Calculated properties

At the r2SCAN meta-GGA level, Cu1 Li3 S8 in P2$_1$/c shows a maximum atomic magnetic moment μ$_{max}$ of 0.10 μB, a magnetization of 0.07 T and an absolute spin polarisation at the Fermi level of 49 %.
At the r2SCAN meta-GGA level, Mg1 Nb1 O3 in R3c shows a maximum atomic magnetic moment μ$_{max}$ of 0.50 μB, a magnetization of 0.21 T, an absolute spin polarisation at the Fermi level of 100 % and an energetic preference for ferromagnetism over the lowest-lying alternative ordering of 47 meV per magnetic atom.
According to r2SCAN+rVV10, the (0001) surface plane of titanium dibromide (TiBr$_2$) in P6$_3$/mmc has an E$_{surf}$ of 0.14 J/m².
According to r2SCAN meta-GGA, Co2Ni in Cmcm has a maximum atomic magnetic moment μ$_{max}$ of 1.94 μB, a magnetization of 1.58 T, an absolute spin polarisation at the Fermi level of 61 % and an energetic preference for ferromagnetism over the lowest-lying alternative ordering of 148 meV per magnetic atom.
At the r2SCAN meta-GGA level, Ca9 Pd1 in R-3 shows a net magnetization of 0.00 μ_B/atom.
At the r2SCAN meta-GGA level, Ge1 Hg1 Rb2 Te6 Zn2 in C2/c shows a mass per unit volume of 5.12 g/cm^3, an energy relative to competing phases of 10 meV per atom and a cohesive energy of 2.48 eV atom⁻¹.
According to GGA-PBEsol, Co1 S2 Zn1 in P-4m2 has a bulk modulus of 78 GPa.
At the r2SCAN+D4 level, a Ga1 Ge1 Se1(0001) slab in R-3m shows a VBM depth below vacuum of 5.15 eV.
According to r2SCAN meta-GGA, C5 Mo2 Nb4 in C2/m has an E$_f$ of -0.44 eV atom⁻¹.
According to a symmetry test for piezoelectricity, ilmenite-type NaNbO3 in R-3 has a largest squared coupling factor of the longitudinal thickness mode of 0.0 %, a d$_{33}$,max of 0.0 pC/N, a magnitude of the longitudinal piezoelectric coefficient d$_{33}$ along c of 0.0 pC/N, a largest e$_{33}$ over all crystal orientations of 0.00 C m⁻², a largest thin-film transverse piezoelectric coefficient e31,f of 0.00 C m⁻² and a maximum piezoelectric voltage constant g$_{33}$ of 0.0 mV m/N.
According to HSE06 hybrid DFT, AgScTe2 in P3m1 has a calculated band gap E$_g$ of 1.23 eV.
At the Boltzmann transport at a constant relaxation time (r2SCAN's bands fitted to HSE06's, with spin-orbit coupling) level, Ga2 Na1 Te4 Tl1 in P4/mcc (temperature: 600, bands: hse06, doping: 21) shows a p-type Seebeck coefficient S (CRTA, p = 10²¹ cm⁻³, T = 600 K) of 87 μV K⁻¹, a hole conductivity effective mass at p = 10²¹ cm⁻³ and 600 K of 1.61 mₑ, a p-type Fermi surface complexity factor N$_v$*K* (10²¹ cm⁻³, 600 K) of 0.9, a power factor S²σ at optimal hole doping at 600 K for a relaxation time of 10 fs of 21.2 μW/(cm K²), a (S²σ)_max for hole doping along the highest-PF axis (CRTA, τ = 10 fs, T = 600 K) of 40.2 μW/(cm K²) and a peak σS² along the most favourable axis relative to σS² along the least favourable axis at equal p-type doping (600 K) of 5.1.
According to HSE06 hybrid DFT, ZnSi8S in R3m (temperature: 300) has a lattice thermal conductivity along the c axis at 300 K (BTE, HSE06) of 8.25 W/m-K.
According to r2SCAN meta-GGA, Li3Y13O10N6 in P4/mmm has a net magnetization of 0.00 μ_B/atom.
According to r2SCAN meta-GGA, Hf6 Mo1 N7 in R-3 has a G-modulus of 139 GPa and a modulus of elasticity in tension of 359 GPa.
At the a learned potential, quasi-harmonic to first order, on a structure that the potential relaxed and DFT didn't level, Cu1 Sn1 in P6$_3$/mmc shows a MLIP-predicted CLTE at T = 300 K, averaged over the three axes of 16.2 ppm/K, a MLIP-predicted mean CLTE, 300 K to 1000 K of 16.6 ppm/K, a Grüneisen parameter γ at 300 K (MLIP) of 1.96, a thermal pressure coefficient at 300 K from a machine-learning potential of 4.24 MPa/K, an α$_a$(300 K) from a machine-learned interatomic potential of 16.8 ppm/K and an α$_b$ (300 K, MLIP) of 16.8 ppm/K.
At the r2SCAN meta-GGA level, the (111) surface of GeO2 in Pa-3 shows a VBM depth below vacuum of 8.03 eV.
At the r2SCAN+rVV10 level, a Cd4 Li2 Mg1 Si1 Te8(213) slab in I-4m2 (remark: may be polar) shows an E$_{surf}$ of 0.45 J/m².
At the HSEsol level, Al3 As3 Be1 Se1 in Pmn2$_1$ shows an atomic volume of 21.1 Å3/atom.
According to Meep, on r2SCAN+D4 with the gap of HSE06, La2HPO2 in Imm2 has a wire-grid PER at 193 nm of 37.3 dB and a wire-grid transmission for the passed polarisation at 193 nm of 24 %.
At the r2SCAN meta-GGA level, Ti3TaRe4 in Im-3m shows a mass per unit volume of 14.54 g/cm^3, an energy relative to competing phases of 20 meV per atom, a cohesive energy of 7.00 eV atom⁻¹ and an electronic density of states at the Fermi level N(E$_F$) of 0.54 per eV per atom.
According to Boltzmann equation in r2SCAN+rVV10, Ag2 As1 O10 P1 Ti2 in Pna2$_1$ (temperature: 300) has a mean phonon Γ/ω (r2SCAN+vdW, 300 K) of 4.4 % and a relative coherence contribution to the lattice thermal conductivity at 300 K (dispersion-corrected r2SCAN) of 67 %.
At the r2SCAN+U+rVV10 level, a gamma-ferric oxyhydroxide(041) slab in Cmc2$_1$ (remark: may be polar) shows an E$_{surf}$ of 0.94 J/m². Experimentally, FeO(OH) (lepidocrocite (γ), Cmcm) has a mean surface energy of 0.62 J/m² (surface enthalpy, unhydrated surface).
According to HSE06 hybrid DFT, As2 Cd1 Ge3 P4 Zn2 in Fdd2 has a calculated smallest direct band-gap energy E$_g$,dir of 1.65 eV.
According to r2SCAN+rVV10, BaAcCoNiC4 in P41 has an E$_f$ of -0.13 eV atom⁻¹.
At the r2SCAN meta-GGA level, a Cu1 Rb1 S4(010) slab in C2/c shows a VBM depth below vacuum of 4.21 eV.
According to r2SCAN meta-GGA, Al1 N1 Zr2 in P6$_3$/mmc has a G-modulus of 105 GPa and a modulus of elasticity in tension of 255 GPa.
According to r2SCAN meta-GGA, ZnGa2GeN4 in Pmn21 has an atomic volume of 11.4 Å3/atom.
At the HSE06 hybrid DFT level, CuZn2AlS4 in I-42m shows a calculated band gap E$_g$ of 3.02 eV.
According to HSE06+D3, Al1 I1 Te1 in Pnma (remark: with a line 83% as strong at 386 cm⁻¹) has a position of the strongest IR peak (HSE06) of 258 cm-1.
At the r2SCAN+rVV10 level, Bi1 Ge1 Li1 S4 in P4/nnc shows an E$_f$ of -0.63 eV atom⁻¹.
According to Boltzmann equation in PET-MAD, on a structure that the potential relaxed and DFT didn't, cadmium diarsenide (CdAs$_2$) in I4$_1$22 (temperature: 300, grain: 50) has a direction-averaged lattice thermal conductivity at 300 K from the phonon BTE with a machine-learning interatomic potential of 3.16 W/m-K, a lattice thermal conductivity along the most conductive direction at 300 K from the Boltzmann transport equation with a machine-learned potential of 4.43 W/m-K, a LTC in the most thermally resistive direction at 300 K from the phonon Boltzmann equation with MLIP force constants of 2.53 W/m-K, a ratio of largest to smallest principal lattice thermal conductivity at 300 K from the phonon Boltzmann equation with a machine-learnt potential of 1.75, an orientation-averaged phonon thermal conductivity at 300 K excluding phonon-isotope scattering (BTE with MLIP force constants) of 3.18 W/m-K and a MLIP-BTE average phonon linewidth normalized by frequency at 300 K of 1.92 %.